- the aqueous oxidation of the Si-H bond of Si(SiH3)2(OH)-H (a cluster model of silicon) by ClO⁻, 3 further explicit waters, etchant at 1 mol/L, multistep oxidation: B3LYP-D4/C-PCM (remark: this method missed its lab check; only the oxidant's O transfer was searched, and its Cl transfer may be much faster) Gibbs energy rise at 25 °C (between the two points that set ωB97M-V's barrier) 57.6 kJ/mol
- aqueous cleavage of the Si-H bond of Si(OH)-H at an edge of a ten-atom, H-capped silicon cage mimicking a (100) face, by NH2O⁻, 3 additional explicit H₂O, etchant at 1 mol L⁻¹, associative reaction path: B3LYP-D4/C-PCM (remark: this method missed its lab check) Gibbs energy rise at 25 °C (between the two points that set ωB97M-V's barrier) 70.8 kJ/mol
- the aqueous cleavage of the Si-N bond of Si(NH2)3-NH2 (a cluster model of silicon nitride) by water, no further explicit waters, etchant at 1 mol/L, associative path: B3LYP-D4/C-PCM (remark: this method missed its lab check; ωB97M-V's Si-N barriers are far below those from measured etch rates) Gibbs energy rise at 25 °C (between the two points that set ωB97M-V's barrier) 101.0 kJ/mol
- the aqueous cleavage of the In-O bond of In(OH)2(H2O)-OIn(OH)2(H2O) (a cluster model of In2O3) by HO2⁻ (keeping its O-O bond), 3 further explicit waters, etchant at 1 mol/L, a path on which the metal first binds the new group: B3LYP-D4/C-PCM (remark: this method missed its lab check; the metal has fewer neighbors than in many solids, so may react far more easily than its film; the metal may hold too few waters; ωB97M-V's barriers on metals are below measured ones; forms with a further bridge, which can be much lower, were left out) Gibbs energy rise at 25 °C (between the two points that set ωB97M-V's barrier) 30.1 kJ/mol